DFT results

Al₃As₂Sb (P3m1, #156), +1.5% [0001] uniaxial strain by PBEsol -> calculated band gap 0.56 eV
SrSc₂PbO₆ (P4/mmm, #123), at 9 gigapascals by PW91 -> calculated band gap 0.00 eV
Nb4CrC2N3 (P-6m2) by PBEsol -> volume 10.3 Å³ per atom
Zn6SeTe5 (P-3m1) by PET-MAD-S 1.6 (machine-learned potential) (remark: without LO-TO splitting) -> top optical phonon 158 cm⁻¹